First-principles data

gas-phase reaction Al(CH3CH(CH2)CH3)2(acac) → Al(CH3CH(CH2)CH3)(acac)(CH3) + CH3CHCH2, acac: acetylacetonate by transition-state theory on PBE0-D3(BJ) with Lindemann falloff (remark: the same calculation in ωB97M-V missed its lab check on main-group rates) -> log10 of the rate constant in s⁻¹ (300 °C, in 100 Pa of N2) -8.3
outward diffusion of O at the Pd(100) surface, 1.6 O atoms/nm², from its most stable site up to 2.15 Å deep to that on the surface by RPBE + harmonic transition-state theory on rescaled rev-vdW-DF2 geometries and vibrations -> log10 of the rate constant in s⁻¹ (200 °C) 12.6, log10 of the rate constant in s⁻¹ (300 °C) 12.7, log10 of the rate constant in s⁻¹ (400 °C) 12.8
inward diffusion of O at the ferromagnetic Co(0001) surface, 2.1 × 10¹⁴ O atoms/cm², from the preferred adsorption site to the preferred site up to 2.15 Å below the surface by rev-vdW-DF2 + harmonic transition-state theory -> log10 of the rate constant in s⁻¹ (200 °C) -14.7, log10 of the rate constant in s⁻¹ (300 °C) -9.9, log10 of the rate constant in s⁻¹ (400 °C) -6.5
the gas-phase reaction Ir(MeCp)(cod) → IrH(cod) + cyclo[C(CH2)CHCHCHCH], cod: 1,5-cyclooctadiene by transition-state theory on CCSD(T)//PBE0-D3(BJ) with Lindemann falloff (remark: the same calculation in ωB97M-V missed its lab check on main-group rates; the saddle lies below the separated products) -> log10 of the rate constant in s⁻¹ (300 °C, in 100 Pa of N2) -16.6